DFT results

Sb₂Se₃, antimony-site tin in a sheet, 1 in 14 by PBE => largest local magnetic moment (spin contribution) 0.145 μ_B